DFT results

Crystal & Space group & System & expt. & Theory & Remark & Result \\
\hline
NdIrInGa4 & P4/mmm & - & - & SevenNet-l3i5 (machine-learned potential) & - & atomic volume 20.0 Å3/atom \\
MgCdZn₈Te₁₀ & #1 & neutral Hᵢ defect, pure-element reservoirs, 40-atom supercell & - & TM & doubtful: it includes the strain energy of another functional's geometry & E_f 1.90 eV \\
HfIr₅Al₄ (110) surface & #123 & 4.2 Å thick & - & HSE06 & - & electronic density of states near the Fermi level (within about 0.2 eV) 0.437 states/eV per atom \\
MgHf₂In₃ (110) surface & #123 & 6.6 Å thick & - & MACE-MPA-0 (machine-learned potential) & - & surface formation energy 0.98 J m⁻² \\
Sn₂Si₃ & #119 & neutral V(Si) defect (site 3 of 3), 30-atom simulation cell, Si-rich chemical potentials & - & HSE06 & doubtful: it includes the strain energy of another functional's geometry & E_f 2.23 eV \\
BaIrCu & C2/m & (100) surface, 10.6 Å film & - & r2SCAN & - & surface formation energy 0.63 J m⁻² \\
V₈Mo (101) surface & #139 & 11.3 Å thick & - & N12 & - & electronic density of states near the Fermi level (within about 0.2 eV) 1.428 states/eV per atom \\
Rb₂H₂SeO₂Cl₄ & #36 & N(O) defect (3-fold site), 1 in every 8 substituted & - & PBEsol & - & total spin moment per cell 0.993 Bohr magnetons \\
CuPt-ordered InGaSb₂ & - & - & Ga0.5In0.5Sb (alloy, F-43m): band gap = 0.43 eV & r2SCAN & - & theoretical band gap Eg 0.00 eV \\
Sc3Pt2In & P4/mmm & - & - & PET-OMat-S (machine-learned potential) & without LO-TO splitting & maximum zone-center phonon frequency (no LO-TO splitting) 260 cm^-1 \\
CoNi₃Cu₂ & #156 & - & - & BEEF-vdW & doubtful: it includes the strain energy of another functional's geometry & formation energy from the elements 0.03 eV/atom \\
Mg6SSe5 & C2/m & (010) surface, 5.7 Å film & - & GAM & - & surface formation energy 0.67 J m⁻² \\